Computed values

Formula, Case, Functional, Remark, Result
bilayer of HfSSe (S-Hf-Se from the bottom) sliding from AbC AbC to AbC BcA stacking, "stacking sequence read from the bottom up, capital letters denote anions", r2SCAN+rVV10, not checked against measurements, sliding barrier (out of AbC BcA stacking) 4.70 meV per unit cell; peak interlayer shear stress (out of AbC AbC stacking) 423 MPa
antiparallel MgBr₂ (top)/HfSe₂ (bottom) bilayer during a lateral shift from AbC AcB to AbC BaC stacking, "stacking listed bottom to top, anions in uppercase, layers strained to a common in-plane lattice constant", r2SCAN+rVV10, not checked against measurements, sliding barrier (out of AbC AcB stacking) 15.03 meV per unit cell; sliding barrier per area (out of AbC AcB stacking) 1.218 meV/Å²; sliding barrier (out of AbC BaC stacking) 8.57 meV per unit cell; peak interlayer shear stress (out of AbC AcB stacking) 262 MPa